We ran HSE06 on Cu2LuO2SScSe (Imm2) (remark: doubtful: it includes the strain energy of another functional's geometry) and found that its enthalpy of mixing ΔH_mix from the P4mm end members LuScCu2O2Se2 and LuScCu2O2S2 is 4.829 meV atom⁻¹.